First-principles data

| Crystal | System | Method | Vibrational frequency of N in the fixed host (lowest of three modes) [cm⁻¹] | Vibrational frequency of N in the fixed host (middle of three modes) [cm⁻¹] | Vibrational frequency of N in the fixed host (highest of three modes) [cm⁻¹] |
|---|---|---|---|---|---|
| subsurface N_i at the Al-terminated γ-TiAl(110) surface | indices of the four-atom cell, 1.5 N atoms/nm², most stable site 2.15 to 5 Å deep | rev-vdW-DF2 | 393 | 563 | 587 |
| subsurface interstitial N under the Al-terminated Al3Ti(110) surface | the most weakly bound atom of an adsorbed layer of 5.7 N atoms/nm² (4 per cell), with the others left on the surface, most stable site 2.15 to 5 Å deep | rev-vdW-DF2 | 300 | 504 | 581 |